Calculated properties

Compound, Symmetry, System, Functional, Remark, Result
"Ge(111), with one F on each top Ge atom", -, "etch step (*Ge)3GeF + H2O(g) → (*Ge)3Ge(OH) + HF(g) (H2O replacing F), 1.25 nm² cell", transition-state theory on HSE06-D3(BJ)//r²SCAN+rVV10, r2SCAN+rVV10 missed its lab check on barriers, "log10 of the rate of crossing the barrier in s⁻¹ (from the gas at 1 Torr, per free site, 25 °C) -2.6; log10 of the rate of crossing the barrier in s⁻¹ (from the gas at 1 Torr, per free site, 250 °C) -0.7; log10 of the rate of crossing the barrier in s⁻¹ (from the gas at 1 Torr, per free site, 600 °C) 0.4; log10 of the rate constant of crossing the barrier in s⁻¹ (from the adsorbed state, 25 °C) 0.9; log10 of the rate constant of crossing the barrier in s⁻¹ (from the adsorbed state, 250 °C) 5.6; log10 of the rate constant of crossing the barrier in s⁻¹ (from the adsorbed state, 600 °C) 8.0"
a-InGaO (In:Ga = 1:1), -, "O atom (bonded to 1 In and 2 Ga; 2.49 Å from the defect) at an O vacancy holding two H (charge 0; as two H on metals; the missing O was bonded to 3 Ga; nearest metals Ga at 1.6 Å, Ga at 2.1 Å, Ga at 2.4 Å, In at 3.3 Å and Ga at 3.4 Å)", r²SCAN, such values missed their lab check; a learned potential made the glass; includes a lasting rearrangement of the glass, quadrupole coupling C_Q of ¹⁷O 5.87 MHz; field-gradient asymmetry η 0.29
cubic ordered Mg0.75Cd0.25Te, "P-43m, cubic", "substitutional Ti impurity at the Cd site, ordered compound, μ_i set to the pure elements", HSE06, a hybrid suits this metal reservoir poorly; not checked against measurements, formation energy with Fermi level in mid gap -0.10 eV; most stable charge with Fermi level in mid gap 0.00 e; formation energy with Fermi level at valence band top (charge +2) -1.22 eV; formation energy with Fermi level at valence band top (charge +1) -1.17 eV; formation energy with Fermi level at valence band top (charge 0) -0.10 eV
beta-Si3N4, -, "substitutional C impurity at the Si site paired with a substitutional Ge impurity at the Si site, charge -1, spin 1/2, about C1 symmetry, nucleus: N with 1 C at 1.44 Å and 2 Si at 1.75 to 1.76 Å, 1.44 Å from the atom with the most spin", r²SCAN on HSE06 geometries, in a test radical the isotropic part was over 25% off the all-electron value, isotropic ¹⁴N hyperfine coupling a -1.04 MHz; axial ¹⁴N hyperfine coupling b (A∥ = a + 2b) 2.64 MHz
reaction of aqueous OH⁻ with Si(OSiH3)3-H (a cluster model of the native oxide on silicon) that breaks the Si-H bond, -, "extra explicit waters: 3, etchant: 1 M, mechanism: associative", ωB97M-V/SMD//B3LYP-D4, this method missed its lab check, "Gibbs energy of the first intermediate relative to the separated reactants (adduct, 25 °C) 4.4 kJ/mol; Gibbs energy of the second intermediate relative to the separated reactants (with the bond broken and a new group on the center, 25 °C) 18.4 kJ/mol"
the reaction H2O* + F* → HF* + OH* on Rh(100), -, -, harmonic transition-state theory on rev-vdW-DF2, this method missed its lab check on barriers; a lower minimum lies just before the saddle; no saddle was found on the path, "log10 of the forward rate constant in s⁻¹ (200 °C, per site at unit coverages) 12.4; log10 of the forward rate constant in s⁻¹ (300 °C, per site at unit coverages) 12.7; log10 of the forward rate constant in s⁻¹ (400 °C, per site at unit coverages) 12.9"
rutile SnO2, P42/mnm, "vacancy of Sn, net spin 0 μB at charge 0 and 1 μB at charge -1, in a metastable form at charge 0", HISS, the same atoms are lower as another defect; a lower electronic state was found; one vibration describes it poorly; from an extrapolated curve; such values missed their lab check, "Huang Rhys factor (charge -1, from the geometry of charge 0) 130"
cubic Co, "Fm-3m, cubic", "stretched along [100], otherwise unconstrained", GGA-PBEsol, past the first instability in PBEsol, strain energy (at 30% tensile strain) 457.9 meV/atom; strain energy (at 32.5% tensile strain) 516.1 meV/atom; strain energy (at 35% tensile strain) 574.7 meV/atom; strain energy (at 37.5% tensile strain) 633.3 meV/atom; strain energy (at 40% tensile strain) 691.6 meV/atom; strain energy (at 42.5% tensile strain) 749.4 meV/atom
short-circuited Ru(0001)/Hf0.5Zr0.5O2(111)/Ru(0001) capacitor with a polar Pca2_1 film, -, "6 cation planes thick, ordered alloy, hcp Ru strained to fit the film, single domain, polarization counted from cubic fluorite, with Ga in place of all the outermost cations and 1/2 O removed for each outermost cation at its top interface, polarized toward the top interface", r²SCAN+rVV10, not checked against measurements; an interface reacted, shift of the top interface's electron barrier from the stoichiometric interface's 0.68 eV
a-GaZnO (Ga:Zn = 1:1), -, "Ga atom (bonded to 4 O at 1.82 to 1.89 Å), melt-quench model no. 5, without defects", HSE06 on r²SCAN geometries, such values missed their lab check; a learned potential made the glass, quadrupole coupling C_Q of ⁷¹Ga 14.9 MHz
rhombohedral YOF, "R-3m, rhombohedral", substitutional K impurity at the Y site, r²SCAN with HSE06 band edges, the carriers may be the host's own; a charge may not be stable; the host's gap may be too narrow; the carriers probably lie mostly on the host's atoms, transition level above valence band (+2/+1) 0.62 eV; transition level below conduction band (+2/+1) 6.02 eV
Cl-terminated m-HfO2(-111) (9.2 Cl nm⁻²), -, "reaction Hf* + 4 Cl* + CNCH3(g) → Hf vacancy + HfCl4(CNCH3)(g) at a top Hf atom (originally bonded to 4 O and 3 Cl), simulation cell with a 1.31 nm² cross-section parallel to the surface", RPBE//r²SCAN+rVV10, not checked against measurements; includes the strain of a crowded layer; may include a rearrangement of the surface, overall reaction energy per atom removed -2.95 eV
"Si-rich hydrogenated amorphous silicon nitride (a-SiN:H, 13 at.% H, Si52N56H16 supercell)", -, "one Ar atom, energetically preferred site in one glass model, centered 2.39 Å from the nearest atom of the unperturbed network, closest approach Ar–H at 2.58 Å, guest at rest", r²SCAN+rVV10, the glass is a bond-switching model, harmonic wavenumber of the guest with the glass held still (highest mode) 140 cm-1; harmonic wavenumber of the guest with the glass held still (2nd highest mode) 50 cm-1; harmonic wavenumber of the guest with the glass held still (3rd highest mode) 40 cm-1
orthorhombic C1 N4 Si2, "Aea2, orthorhombic", substitutional Zr impurity at the Si site, G0W0@r²SCAN + r²SCAN relaxation energies, less sure for a partly filled d or f shell; a charge may not be stable; an unsure finite-size correction; may be too deep; the carriers may be the host's own; the host's gap may be too narrow; not converged with the cell's size; not checked against measurements, transition level above valence band (-2/-3) 6.49 eV
zinc-blende GaSb, F-43m, "Be on Ga's site, in its lowest form at each charge", r²SCAN, not checked against measurements, "relaxation volume (charge -1, Fermi level at the valence band top) -16.1 Å³; relaxation volume (charge -1, Fermi level at the conduction band bottom) -38.7 Å³; slope of the formation energy with tensile biaxial strain in the (001) plane (charge -1, Fermi level at the valence band top) 62 meV/%; slope of the formation energy with tensile strain under uniaxial stress along [110] (charge -1, Fermi level at the valence band top) 30 meV/%"
amorphous oxide with a metal composition of In:Ga:Zn = 2:3:1, -, "In atom (neighbours O at 2.05, 2.10, 2.14, 2.40 and 2.49 Å; nearest metal Ga at 3.15 Å; 2.13 Å from the defect) at an O vacancy holding one H (charge 0; as H on metal; the missing O was bonded to 2 In and 2 Ga; nearest metals Ga at 2.0 Å, In at 2.1 Å, Ga at 2.2 Å, In at 2.2 Å and Zn at 3.4 Å)", HSE06 on r²SCAN geometries, not checked against measurements; a learned potential made the glass; it may ionize in a larger cell; this method's Ga and In couplings were 30 to 70% too small in two measured radicals; the isotropic part lacks core polarization; this form is never the stable one in HSE06, isotropic ¹¹⁵In hyperfine coupling 743 MHz; principal ¹¹⁵In hyperfine value (smallest in size) 728 MHz; principal ¹¹⁵In hyperfine value (middle in size) 730 MHz; principal ¹¹⁵In hyperfine value (largest in size) 771 MHz
"Ir(111) + 1/4 ML O (fcc hollows, 2×2)", -, "band of the bend of CH bonded to two C and Ru (mixed with the C-C stretch of CH bonded to two C and Ru; C-C stretch of CH2 bonded to two C; the highest in wavenumber of 6 such; one mode per cell) at the reacting site after the step Ru(EtCp)2 → C14H17Ru* + H* (Ru(EtCp)2 dissociates at a C-H bond of an ethyl's CH3), cell covering 1.0 square nanometres", rev-vdW-DF2, not checked against measurements; the product may have lower forms, "infrared intensity (per cell, field normal to the surface) 0.4 km/mol"
wurtzite-type GaN with magnesium substituted on 16.7% and tin on 16.7% of the cation sites, -, "no applied stress, one SQS realization with cell contents Ga32Mg8Sn8N48, uniformly poled (one domain)", r²SCAN+rVV10, not checked against measurements, "piezoelectric constant e33 1.09 C/m²; piezoelectric constant e31 -0.51 C/m²; piezoelectric constant e15 -0.35 C/m²; piezoelectric constant e31,f of a clamped film -0.84 C/m²"
amorphous In-Zn oxide (In:Zn = 2:1), -, "In atom (bonded to 6 O; 3.48 Å from the defect) at an O vacancy holding one H (charge +1; as H on metal; the missing O was bonded to 1 In and 2 Zn; nearest metals Zn at 1.9 Å, In at 1.9 Å, Zn at 2.4 Å, In at 3.4 Å and In at 3.5 Å)", r²SCAN, "such values missed their lab check, which had only other elements; a learned potential made the glass", quadrupole coupling C_Q of ¹¹⁵In -137 MHz; field-gradient asymmetry η 0.03
6-cation-layer rutile (P42/mnm) GeO2(110) slab in vacuum, -, "2×1 supercell, non-passivated, 2 N_O and 1 V_O in each 36 Å² cell, dopants placed in the second cation layer", r²SCAN+rVV10, not checked against measurements, mean change on doping in the bond vectors of cation layer 1 (counted from the face near the dopants) 0.35 Å; mean change on doping in the bond vectors of cation layer 2 (counted from the face near the dopants) 0.29 Å; mean change on doping in the bond vectors of cation layer 3 (counted from the face near the dopants) 0.03 Å; mean change on doping in the bond vectors of cation layer 4 (counted from the face near the dopants) 0.01 Å; mean change on doping in the bond vectors of cation layer 5 (counted from the face near the dopants) 0.01 Å; mean change on doping in the bond vectors of cation layer 6 (counted from the face near the dopants) 0.00 Å
a-SiO2 with 4.1 F/nm², -, "ligand transfer F* + SOCl2 → Cl* + SOFCl, which hands Cl to a top Si atom (originally bonded to 3 O and 1 F), simulation cell with a 1.45 nm² cross-section parallel to the surface", transition-state theory on RPBE//r²SCAN+rVV10, "r2SCAN+rVV10 missed its lab check on barriers; one patch of a glass that a learned potential made; the surface is metastable, as it has a lower form", "log10 of the rate of crossing the barrier in s⁻¹ (from the gas at 1 Torr, per free site, 150 °C) -29.3; log10 of the rate of crossing the barrier in s⁻¹ (from the gas at 1 Torr, per free site, 250 °C) -23.5; log10 of the rate of crossing the barrier in s⁻¹ (from the gas at 1 Torr, per free site, 350 °C) -19.5"
amorphous oxide with a metal composition of In:Ga:Zn = 3:2:1, -, "O atom (neighbours Ga at 1.83 Å (which has 4 O), In at 2.06 Å (5 O), In at 2.25 Å (6 O); H at 2.07 Å; 2.07 Å from the defect) at an O vacancy holding one H (charge -1; as H on metal; the missing O was bonded to 2 In and 2 Ga; nearest metals Ga at 1.6 Å, Ga at 1.7 Å, In at 2.5 Å, In at 2.9 Å and In at 3.5 Å)", HSE06 ΔSCF on r²SCAN geometries, "not checked against measurements; a learned potential made the glass; metals trap two of the electrons, and in HSE06 such forms are almost never as stable as charge +1; includes a lasting rearrangement of the glass; without the cell's charged background, about 0.2 eV higher per unit of positive charge", core-level O 1s binding-energy shift (relative to its element's mean in the defect-free film) 0.06 eV
regular near-interface Si-Si bond in SiO2/Si(001) after F addition (model 2), -, "depth in Si = 1.9 Å, relative to interface 1", HSE06, one site in one model; not checked against measurements, "passivation reaction energy (negative if exothermic) exchanging atoms with F2 molecules (Fermi level at mid-gap of Si) -3.33 eV; passivation reaction energy (negative if exothermic) from HF, releasing 1/2 H2 (Fermi level at mid-gap of Si) -0.43 eV"
protolysis reaction MoCl5(g) + CH3C(O)OH(g) → Mo(CH3C(O)O)Cl4(g) + HCl(g), -, -, r²SCAN-D4//ωB97X-D3(BJ) (ωB97X-V for some structures), the same calculation in ωB97M-V missed its lab check on transition metals' reaction enthalpies, reaction enthalpy at 298 K -34.8 kJ/mol
rock salt AlN with Mg on 6.25% of the cation sites and compensating vacancies on 2.08% of the N sites, -, "stress-free, one quasi-random Al45Mg3N47 cell", HSE06 on r²SCAN+rVV10 geometries, the same calculation in r2SCAN+rVV10 missed its lab check, energy relative to the wurtzite phase 223.7 meV per formula unit
cubic Ni, "Fm-3m, cubic", "stretched along [111], otherwise unconstrained", GGA-PBEsol, -, "transverse strain (along [1-10], at 1% tensile strain) -0.2 %; transverse strain (along [1-10], at 2.5% tensile strain) -0.5 %; transverse strain (along [1-10], at 5% tensile strain) -1.0 %; transverse strain (along [1-10], at 7.5% tensile strain) -1.3 %; transverse strain (along [1-10], at 10% tensile strain) -1.7 %; transverse strain (along [1-10], at 12.5% tensile strain) -1.9 %"
(100) LiF, -, "ligand transfer F* + SiH2Cl2 → Cl* + SiH2FCl, which hands Cl to a top Li atom (originally bonded to 5 F), simulation cell with a 1.18 nm² cross-section parallel to the surface", r²SCAN+rVV10, this method missed its lab check on barriers; a higher saddle may lie on the way; a lower path may exist; the saddle may be that of another motion, "activation barrier (from the adsorbed state) 1.05 eV; transition-state energy (relative to the separated reactants) 0.70 eV; reverse barrier (from the adsorbed products) 1.29 eV; overall barrier (largest rise from any state to a later one, desorption included) 1.05 eV"
amorphous Al2O3 on cubic bixbyite In2O3(001), -, Al atom (bonded to 4 O at 1.75 to 1.84 Å; 1.9 Å from the defect's centre; 0.9 Å into the amorphous Al2O3 from the interface) at an O vacancy (charge 0; 0.1 Å into the amorphous Al2O3 from the interface) in a stack, HSE06 ΔSCF, atoms' shifts narrowly missed their lab check; one small model of the interface; includes a wider rearrangement of the stack; the frozen core made Al's shifts 12% off in test molecules, core-level Al 2p binding-energy shift (relative to the mean line inside the amorphous Al2O3 without the defect) -0.19 eV
hydroxylated wz-ZnO(0001) (5.6 μ-OH nm⁻²), -, "surface Zn atom (bonded to 3 O, and to N of the adsorbate; 1.4 Å below the adsorbate-free surface's top heavy atom; one of 2 alike) beside intact adsorbed N2H4, adsorbed at an areal density of 0.92/nm²", r²SCAN ΔSCF on r²SCAN+rVV10 geometries, "the slab has an unscreened polarization field; the slab's own field lowers the top's lines by roughly 0.2 eV against the substrate's; its calibration, in a metal, may not carry over; a bond of the surface opens", "core-level Zn 2p3/2 binding energy (from the vacuum level of the adsorbate-free surface, calibrated to one measured line) 1024.47 eV"
gallium-doped ZnSe (F-43m) with a dopant concentration of 3.4×10²⁰ atoms/cm³ (1.56% of the zinc replaced), -, "neutral dopants in a periodic supercell, undoped r2SCAN lattice parameters, without SOC", LAK on r²SCAN geometries, not checked against measurements; its carriers are neither clearly free nor bound; the conduction band edge is ill-defined, shift on doping of the lowest level into which the conduction band edge splits (majority spin) -0.164 eV; spectral weight of the lowest level into which the conduction band edge splits (majority spin) 76 %; shift on doping of the second-lowest level into which the conduction band edge splits (majority spin) 0.347 eV; spectral weight of the second-lowest level into which the conduction band edge splits (majority spin) 24 %
bare Cu(100), -, "reacted Mo(CO)6 (split into C5MoO5 (on Cu) and CO (on Cu)), coverage 0.99 per nm²", r²SCAN on r²SCAN+rVV10 geometries, other products may be lower, work function with the adsorbate 5.18 eV
amorphous In-Zn oxide (In:Zn = 1:2), -, "O atom (neighbours Zn at 1.97 Å (which has 4 O), Zn at 2.01 Å (4 O), In at 2.15 Å (6 O), Zn at 2.20 Å (4 O); 3.18 Å from the defect) at an O vacancy (charge 0; the missing O was bonded to 2 In and 2 Zn; nearest metals In at 1.7 Å, Zn at 2.1 Å, Zn at 2.4 Å, In at 2.6 Å and Zn at 3.2 Å)", r²SCAN with a full core hole, such values missed their lab check; a learned potential made the glass; it may ionize in a larger cell, shift of the onset of the O K-edge absorption (relative to the same atom without the defect) -0.04 eV; shift of the centroid of the O K-edge absorption (relative to the same atom without the defect) -0.03 eV